HSE06 run on an O vacancy near the interface of Al2SiO5 on GaN(0001), 0.8 Å into the amorphous Al2SiO5 from interface 1, the Ga face, (0001), of GaN against Al2SiO5, total charge 0, reaction: the O vacancy + H2 → 2 H on its cations (remark: one path at one site in one model; the reactants have a lower arrangement; not checked against measurements) finished: forward reaction barrier = 0.39 eV, reaction energy, ΔE = -0.83 eV
LAK on r²SCAN geometries run on amorphous Ga-Zn mixed oxide with a molar Ga-to-Zn ratio of 2:1, Zn atom (bonded to 5 O; 3.75 Å from the defect) at interstitial H (charge -1; as H on metal; nearest metals Ga at 1.7 Å, Ga at 1.8 Å, Zn at 2.7 Å, Zn at 3.0 Å and Ga at 3.1 Å) (remark: such values missed their lab check; a learned potential made the glass; usually not the lowest form at this charge) finished: C_Q(⁶⁷Zn) = -12.9 MHz
one-shot HSE06 on r²SCAN+rVV10 orbitals and geometries run on free-standing (111) slab of polar orthorhombic (Pca21) HfO2 with 5 cation layers, polarization along c, 1 oxygen ion(s) per 45 Å² cell shifted from the negative face to the positive face (remark: not checked against measurements; the k-mesh can miss a band edge) finished: depth of the conduction band minimum below the vacuum level of the positive polar face = 1.98 eV
LAK on r²SCAN geometries run on Zn-doped cubic BN (F-43m) with 1.56% of the B sites substituted (1.3×10²¹ cm⁻³), neutral dopants on a regular lattice, r2SCAN cell of the dopant-free crystal, SOC off (remark: not checked against measurements; its carriers are neither clearly free nor bound; the valence band edge is ill-defined) finished: computed average position of the spin-minority impurity-derived gap band with respect to the valence band top = 0.36 eV, computed minimum energy E_min of the impurity-derived minority-spin gap states (vs. VBM) = 0.26 eV, computed in-gap IB maximum, E_max − Ev (minority spin) = 0.49 eV, percentage occupancy of the spin-down (minority) impurity band in the gap = 51 %, Zn character of the minority-spin in-gap impurity band = 19 %, combined contribution of the sites adjacent to the Zn dopant to the spin-minority defect band in the gap = 38 %
PBEsol run on OH-terminated amorphous SiO2 (4.1 OH nm⁻²), band of the antisymmetric deformation of CH3 bonded to O (6 modes per cell) at the reacting site after the step O-H* + Si(nPr)(OMe)3 → O-Si(OMe)3* + C3H8, computational cell 1.5 nm² in area (remark: not checked against measurements; one small patch, and a learned potential made the glass; the product may have lower forms; rough, from few k-points) finished: in-plane infrared intensity Ix + Iy per cell = 41 km/mol
harmonic transition-state theory on r²SCAN+rVV10//rev-vdW-DF2 run on dissociation step *CHC(C)O → *CCO + *CH on the (100) facet of Ir (remark: the same calculation in rev-vdW-DF2 missed its lab check on barriers) finished: log10 of the rate constant of the forward reaction in s⁻¹ at 200 °C = 5.5, log10 of the rate constant of the forward reaction in s⁻¹ at 300 °C = 7.0, log10 of the rate constant of the forward reaction in s⁻¹ at 400 °C = 8.0, log10(k_rev/s⁻¹) at 300 °C, per site at unit coverages = -4.6
r²SCAN+rVV10 with HSE06 band edges run on Ge4SeS3 [P-1], interstitial Na, atomically ordered alloy (remark: the carriers may be the host's own; a lower state may be missing; a further charge may be stable) finished: sole stable charge state = 1 e
r²SCAN on r²SCAN+rVV10 geometries run on TiN(111), with a full layer of O in the places of the next N, and H on one O in three, surface O atom (bonded to 3 Ti, and to Hf of the adsorbate; 0.2 Å above the adsorbate-free surface's top heavy atom) beside reacted Hf(NMe2)4 (turned into C8H27HfN4 (with H3 from the slab, on O)), coverage 0.62 per nm² (remark: an idealized termination; other products may be lower; the hole is probably overscreened in this small cell) finished: atoms-in-molecules (AIM) charge on O with the core vacancy present and its charge counted = -0.85 e